Calculated properties

Q: What does r²SCAN give for calcium zirconium phosphate (R-3, rhombohedral)?
A: The elastic constant (C15) is 0.5 GPa.

Q: What does r²SCAN+rVV10 give for Cs4BeSb2 (R-3m)?
A: The formation energy is -0.52 eV per atom.

Task: estimate the r²SCAN result for Pd5Au2In (I4/mmm, tetragonal).
Answer: field gradient Vzz (In) -1.74 ×10²¹ V/m², field gradient's asymmetry (In) 0.00, quadrupole coupling size (In) 32.4 MHz and highest NQR line (In) 5.41 MHz

Q: What does r²SCAN give for VCo6Zn5 (Cmmm, orthorhombic)?
A: The electrons per atom (filled shells, V 3d) is 4.0, the band centre from the Fermi level (filled shells, V 3d) is -2.25 eV, the electrons per atom (filled shells, Co 3d) is 8.0, the band centre from the Fermi level (filled shells, Co 3d) is -1.90 eV, the electrons per atom (filled shells, Zn 3d) is 10 and the band centre from the Fermi level (filled shells, Zn 3d) is -7.24 eV.

Task: estimate the r²SCAN result for ZnHfN2 (I-42d, tetragonal).
Answer: formation energy -1.09 eV per atom

Q: What does r²SCAN give for Au3Zn2 (Fdd2, orthorhombic)?
A: The nearest neighbours (Au–Zn) is 2.67 Å.

Q: What does r²SCAN+U give for Ba4CoTi2O10 (Cmce)?
A: The mean Bader charge (Ba) is 1.60 e, the mean Bader charge (Co) is 1.60 e, the mean Bader charge (Ti) is 2.32 e and the mean Bader charge (O) is -1.26 e.

Task: estimate the r²SCAN result for CuAlS2 (P-4m2).
Answer: electron effective mass 0.27 electron masses
Experimentally, CuAlS2 (I-42d) has an electron mass of 0.12 m_e (single crystal, exciton reflectivity analysis).

Task: estimate the r²SCAN result for Rb3PbF6 (P21/c).
Answer: mean Bader basin volume (Rb) 26.9 Å³, mean Bader basin volume (Pb) 17.3 Å³ and mean Bader basin volume (F) 18.6 Å³

Q: What does r²SCAN give for CaAu2Si (Cmcm, orthorhombic)?
A: The states at the Fermi level is 0.28 per eV per atom.

Q: What does HSE06 give for C4H6N4O2 (Cmcm)?
A: The calculated band gap is 6.43 eV.

Task: estimate the r²SCAN result for Sc4AsS2 (Cmcm, orthorhombic).
Answer: interband ε2 (0.5 eV) 68, interband ε2 (0.75 eV) 42, interband ε2 (1 eV) 27, interband ε2 (1.25 eV) 18, interband ε2 (1.5 eV) 15 and interband ε2 (2 eV) 11